DFT results

AlHMe2 adsorbed on Ir(111), with a quarter layer of O in fcc hollows (2×2), coverage 0.98 per nm², reacted: split into AlCH3 (on Ir and O), H (on Ir) and CH3 (on O), 1 Al-H and 1 Al-C bonds opened / vdW-DF2 / shortest bond from adsorbate H to surface Ir 1.65 Å